Calculated properties

According to PBEsol on rescaled r²SCAN geometries, an extra H atom in amorphous Pd78Cu6Si16 (mean over cells, without zero-point energy) (remark: the same calculation in r2SCAN missed its lab check on diffusion barriers; a lowest site has an imaginary mode, so a lower one may exist; a learned potential made the glass) has a solution energy per atom at the most stable site relative to H2 gas of -0.40 eV.
According to r²SCAN, one fluorine atom introduced into the amorphous TaN structure (one simulation cell, energetically preferred site, three Ta atoms at 2.11, 2.12 and 2.49 Å, ZPE neglected) (remark: not checked against measurements; a learned potential made the glass) has a solution energy per atom at the most stable site relative to F2 gas of -4.12 eV.
At the RPBE on rescaled r²SCAN geometries level, an extra H atom in amorphous Cu50Zr50 (in one cell, at the most stable site, with nearby atoms Zr 2.03, Zr 2.06, Zr 2.08, Zr 2.09 Å away, without zero-point energy) (remark: the same calculation in r2SCAN missed its lab check on diffusion barriers; a learned potential made the glass) shows a solution energy per atom at the most stable site relative to H2 gas of -0.64 eV.
According to r²SCAN, one hydrogen atom introduced into the amorphous W2N structure (one simulation cell, energetically preferred site, three N atoms at 1.02, 2.17 and 2.42 Å, ZPE neglected) (remark: not checked against measurements; the glass itself settled at a site, which makes this unsure; a learned potential made the glass) has a solution energy per atom at the most stable site relative to H2 gas of -0.48 eV.